DFT results

formula  space group  observed  theory  enthalpy of formation [eV atom⁻¹]
Cr3B4  No. 71  formation enthalpy = -281.2 kJ/mol (orthorhombic, 298 K)  PBEsol  -0.5